## trigonal ordered Sr0.5Ca0.5AuP (space group P-3m1)
PET-MAD-S 1.6 (machine-learned potential) results
E_f: -1.0 eV/atom

## orthorhombic C3S2 (space group Cmce)
rVV10 results
lowest zone-centre optic mode frequency (negative when imaginary): 24.95 1/cm

## tetragonal InSc2Ag (space group P4/mmm), at the lattice parameters of MgSc2In
DFT-r2SCAN results
mean density of states in a window of roughly ±0.2 eV centred on EF: 0.959 states/eV per atom
mean Fermi speed: 3.385 10⁵ m/s

## tetragonal Ni2PtHf (space group P4/mmm), at the lattice parameters of HfPtPd2
DFT (LDA) results
net magnetic moment μ: 0.0 μB/atom

## trigonal Sc2Mg2S2Se3 (space group P-3m1)
r2SCAN+D3(BJ) results
E_f: -1.7 eV/atom

## ScInTe2 (space group Cm)
DFT-PBEsol results
mean density of states in a window of roughly ±0.4 eV centred on EF: 0.246 states/eV per atom

## orthorhombic PbNb3 (space group Cmcm)
DFT-HSE06 results
lowest zone-centre optic mode frequency (negative when imaginary): -137.5 1/cm

## rhombohedral VNa3H6 (space group R-3)
DFT-r2SCAN results
largest local spin magnetic moment μ_spin: 1.396 Bohr magnetons